Calculated properties

Compound	System	Functional	Remark	Result
heavily phosphorus-doped 3C-SiC (F-43m) with 1.56% carbon-site substitution (7.6×10²⁰ cm⁻³)	neutral dopants on a regular lattice, r2SCAN cell of the dopant-free crystal, SOC off	HSE06 on r2SCAN geometries	not checked against measurements	Fermi velocity relative to that of the undoped band, corrected for supercell zone folding 1.01; spectral weight retained by the unfolded band at E_F 95 %; proportion of the band's wavefunction weight on P sites at E = E_F 1.9 %; contribution of the replaced host atom to the band at the Fermi surface before doping 0.4 %
GaN (P63mc) with O on 2.08% of the N sites (9.2×10²⁰ cm⁻³)	periodic array of neutral dopants, at the undoped r2SCAN lattice, no spin-orbit coupling	LAK on r2SCAN geometries	not checked against measurements	Fermi velocity relative to that of the undoped band, corrected for supercell zone folding 0.98; spectral weight retained by the unfolded band at E_F 88 %; proportion of the band's wavefunction weight on O sites at E = E_F 3.1 %; contribution of the replaced host atom to the band at the Fermi surface before doping 1.3 %
GaAs (F-43m) with 6.25% of the Ga atoms replaced by Sn (1.4×10²¹ cm⁻³)	neutral dopants on a regular lattice, r2SCAN cell of the dopant-free crystal, SOC off	TASK on r2SCAN geometries	not checked against measurements; the mass is rough, as the band is strongly mixed	Fermi velocity relative to that of the undoped band, corrected for supercell zone folding 0.96
silicon (space group Fd-3m) with a substitutional boron concentration of 1.5×10²¹ atoms/cm³ (3.12 at.%)	neutral dopants on a regular lattice, r2SCAN cell of the dopant-free crystal, SOC off	HSE06 on r2SCAN geometries	not checked against measurements	Fermi velocity relative to that of the undoped band, corrected for supercell zone folding 1; spectral weight retained by the unfolded band at E_F 99 %; proportion of the band's wavefunction weight on B sites at E = E_F 4.0 %; contribution of the replaced host atom to the band at the Fermi surface before doping 3.1 %
heavily tin-doped 3C-SiC (F-43m) with 1.56% carbon-site substitution (7.6×10²⁰ cm⁻³)	neutral dopants on a regular lattice, r2SCAN cell of the dopant-free crystal, SOC off	r²SCAN	not checked against measurements	CB group velocity divided by that of the pristine host, corrected for supercell folding and taken at the level one electron per impurity atom would reach 1; unfolded CB spectral weight at E_F assuming 1 e⁻ per dopant 92 %; Sn character of the conduction band at the Fermi level corresponding to one electron per dopant 2.6 %; CB weight on replaced host atom (undoped, at E_F for n = N_dopant) 0.4 %
heavily hydrogen-doped SnO2 (P42/mnm) with 1.56% oxygen-site substitution (8.6×10²⁰ cm⁻³)	neutral dopants on a regular lattice, r2SCAN cell of the dopant-free crystal, SOC off	TASK on r2SCAN geometries	not checked against measurements	Fermi velocity relative to that of the undoped band, corrected for supercell zone folding 0.83; spectral weight retained by the unfolded band at E_F 85 %; proportion of the band's wavefunction weight on H sites at E = E_F 0.6 %; contribution of the replaced host atom to the band at the Fermi surface before doping 0.7 %
3C-SiC crystal (F-43m) with 3.0×10²¹ gallium atoms per cubic centimeter incorporated on 6.25% of its silicon sites	neutral dopants on a regular lattice, r2SCAN cell of the dopant-free crystal, SOC off	TASK on r2SCAN geometries	not checked against measurements	Fermi velocity relative to that of the undoped band, corrected for supercell zone folding 0.96; spectral weight retained by the unfolded band at E_F 72 %; proportion of the band's wavefunction weight on Ga sites at E = E_F 7.5 %; contribution of the replaced host atom to the band at the Fermi surface before doping 1.7 %
2H-MoTe2 (P63/mmc) with Re on 4.17% of the Mo sites (5.4×10²⁰ cm⁻³)	bulk layered crystal, periodic array of neutral dopants, at the undoped r2SCAN+rVV10 lattice, site symmetry mm2, no spin-orbit coupling	r2SCAN on r2SCAN+rVV10 geometries	not checked against measurements; another form is close in energy, and other methods may prefer it	CB group velocity divided by that of the pristine host, corrected for supercell folding and taken at the level one electron per impurity atom would reach 1; unfolded CB spectral weight at E_F assuming 1 e⁻ per dopant 86 %; Re character of the conduction band at the Fermi level corresponding to one electron per dopant 6.7 %; CB weight on replaced host atom (undoped, at E_F for n = N_dopant) 3.1 %
InGaZnO4 (R3m) with W on 11.1% of the Zn sites (1.4×10²¹ cm⁻³)	crystal with Ga and Zn in separate layers, periodic array of neutral dopants, at the undoped r2SCAN lattice, site symmetry m, no spin-orbit coupling	r²SCAN	not checked against measurements	Fermi velocity relative to that of the undoped band, corrected for supercell zone folding 1; spectral weight retained by the unfolded band at E_F 96 %; proportion of the band's wavefunction weight on W sites at E = E_F 1.5 %; contribution of the replaced host atom to the band at the Fermi surface before doping 1.1 %
Ti-substituted ZnO (P63mc, Zn-site dopant fraction 2.78%, dopant concentration 1.2×10²¹ cm⁻³)	neutral dopants on a regular lattice, r2SCAN cell of the dopant-free crystal, SOC off	r²SCAN	not checked against measurements	Fermi velocity relative to that of the undoped band, corrected for supercell zone folding 0.96; spectral weight retained by the unfolded band at E_F 91 %; proportion of the band's wavefunction weight on Ti sites at E = E_F 4.9 %; contribution of the replaced host atom to the band at the Fermi surface before doping 1.2 %
Si-substituted R3m InGaZnO4 (Zn-site fraction 6.25%, dopant density 7.7×10²⁰ cm⁻³)	Ga and Zn on separate crystal planes, periodically arranged neutral dopants, cell fixed to the undoped r2SCAN one, site point group m, spin-orbit interaction omitted	LAK on r2SCAN geometries	not checked against measurements	Fermi velocity relative to that of the undoped band, corrected for supercell zone folding 1; spectral weight retained by the unfolded band at E_F 98 %; proportion of the band's wavefunction weight on Si sites at E = E_F 0.3 %; contribution of the replaced host atom to the band at the Fermi surface before doping 0.5 %
heavily doped SiGe (F-43m) with 0.926% substitution of Si by Ga ([Ga] = 2.2×10²⁰ cm⁻³)	ordered-alloy model without spin-orbit coupling, periodic arrangement of neutral dopant atoms, undoped bulk r2SCAN cell dimensions	TASK on r2SCAN geometries	not checked against measurements	Fermi velocity relative to that of the undoped band, corrected for supercell zone folding 0.99; spectral weight retained by the unfolded band at E_F 94 %; proportion of the band's wavefunction weight on Ga sites at E = E_F 1.7 %; contribution of the replaced host atom to the band at the Fermi surface before doping 0.4 %